Computed values

With transition-state theory on HSE06-D3(BJ)//r2SCAN+rVV10, we obtain for the reaction SiCl4 → SiCl3* + Cl* (dissociative adsorption) on bare anatase TiO2(101) (1.16 nm² cell) (remark: r2SCAN+rVV10 missed its lab check on barriers; a barrierless path may exist) a decadic logarithm of the unimolecular rate constant (s⁻¹) for reaction of the adsorbed complex at 100 °C of 8.9, a decadic logarithm of the unimolecular rate constant (s⁻¹) for reaction of the adsorbed complex at 200 °C of 9.6, a decadic logarithm of the unimolecular rate constant (s⁻¹) for reaction of the adsorbed complex at 300 °C of 10.0 and a decadic logarithm of the unimolecular rate constant (s⁻¹) for reaction of the adsorbed complex at 400 °C of 10.3.
Calculations on an O atom (bonded to 2 Ga and 1 Zn; 3.29 Å from the defect) at interstitial H (charge -1; as H on metal; nearest metals Zn at 1.6 Å, Ga at 1.8 Å, Ga at 2.4 Å, Ga at 2.8 Å and Ga at 2.9 Å) in amorphous oxide with a metal composition of In:Ga:Zn = 1:4:1 with LAK on r2SCAN geometries (remark: such values missed their lab check; a learned potential made the glass; usually not the lowest form at this charge; includes a lasting rearrangement of the glass) yield a ¹⁷O quadrupole coupling constant (C_Q) of 1.98 MHz.
Calculations on the ligand transfer O* + SF4 → O-SF3* + F*, which hands F to a top La atom (originally bonded to 6 O) on adsorbate-free hexagonal La₂O₃(0001) surface (A = 1.20 nm² per surface cell) with r2SCAN+rVV10 yield a F-La separation at the saddle point (bond formed in the reaction) of 2.53 Å, a S-O separation at the saddle point (bond formed in the reaction) of 1.68 Å, a r(S-F) at the TS, bond broken of 1.93 Å and a minimum possible magnitude of the TS imaginary frequency of 49 1/cm.
Calculations on the reactant complex of the gas-phase protolysis IrF6 + CH3SH → Ir(CH3S)F5 + HF (quartet) with PBE0-D3(BJ)//ωB97X-D3(BJ) (remark: not checked against measurements; strong spin-orbit coupling is left out) yield a H − H(separated reactants) at 298 K of -62.5 kJ mol⁻¹.